compound, case, theory, remark, result
"SiF₄/α-quartz SiO₂(0001), geminal silanol density 9.7 nm⁻²", "non-dissociative adsorption, θ = 0.70 nm⁻²", r²SCAN+rVV10, -, shortest nonbonded distance from adsorbate Si to surface O 3.00 Å; largest change in Si-F bond length on adsorption 0.009 Å
SiH2Cl2 adsorbed on β-Si3N4(0001) with 6.0 OH and 6.0 NH per nm², "coverage 0.67 per nm², intact", r²SCAN+rVV10, "the surface is metastable, as it has a lower form", shortest nonbonded distance from adsorbate Si to surface O 3.27 Å; largest change in Si-Cl bond length on adsorption -0.002 Å; largest change in Si-H bond length on adsorption -0.002 Å